compound, symmetry, case, functional, result
Ba6Ga2O8(O2), I4/m, temperature: 300, r2SCAN, lattice thermal conductivity κ_L in the c direction at 300 K from the phonon BTE with the r2SCAN functional 1.54 W/m-K
Al2Si2O7, "C2/m, no. 12", -, HSE06, average volume per atom 9.7 Å^3/atom